DFT results

formula & symmetry & case & method & remark & result \\
\hline
ordered GaP$_{0.5}$Sb$_{0.5}$ & P3m1 & (11$\bar{2}$0) face, 6.1-Å-thick slab & r²SCAN+rVV10 & - & electron affinity 4.54 eV \\
ordered Mg$_{0.4}$Cd$_{0.6}$S$_{0.2}$Te$_{0.8}$ & Imm2 & - & r²SCAN & - & heat of formation -0.82 eV atom⁻¹ \\
Pd4Zn2GaSn & P4/mmm & neutral Ga-on-Zn antisite (14-fold site), 32-atom cell & GGA-PBEsol & doubtful: the average over energy may be far from the value at the Fermi level itself, and can even change the other way & near-Fermi-level density of states (DOS, window half-width ≈ 0.4 eV) 0.394 states/eV per atom \\
SnGe5Si2 & Pm & neutral Ge-on-Sn antisite, 32-atom cell, from the pure elements & LDA & doubtful: it includes the strain energy of another functional's geometry & formation energy -0.27 eV \\
Sc2In3AlN6 & Cm & neutral Al-on-In antisite (site 2 of 3), 24-atom cell & HLE17 & - & calculated width of the largest electronic gap close to E$_F$ 1.754 eV; calculated energy gap between occupied and unoccupied states 1.754 eV \\
CdMg$_5$S$_6$ & - & slab cut parallel to the (010) plane, thickness ≈ 11 Å, indexed as {110} in the underlying cubic cell & HSE06 & - & E$_{vac}$ − E$_{VBM}$ 5.52 eV \\
IrTi$_2$WO$_8$ & Cmm2 & point defect V$_{Ti}^{0}$ (site 2 of 2), 24-atom supercell, referenced to the pure elements & r²SCAN & doubtful & formation energy 8.45 eV \\
ordered Cd$_{0.25}$Hg$_{0.5}$Zn$_{0.25}$S & I$\bar{4}$2m & - & LDA & doubtful: it includes the strain energy of another functional's geometry & heat of formation -0.52 eV atom⁻¹ \\